First-principles data

GaAu2MgBa (I-4m2, tetragonal), (100) surface, slab thickness = 8.9 Å by GGA-PBEsol => work function 3.26 eV
HfTiVSe6 (Cm), sheet, 1 layer by vdW-DF-cx => net spin moment 0.13 μ_B/atom
Pt3S2Se2Te2 (Cm, monoclinic), neutral Te vacancy (site 2 of 2), 36-atom simulation cell, with respect to the elemental phases by r2SCAN+D3(BJ) => ΔEf 2.04 eV
VCuRb2S4 (Fddd, orthorhombic), (010) surface, slab thickness = 16.6 Å by HSE12s => VBM depth below vacuum 5.03 eV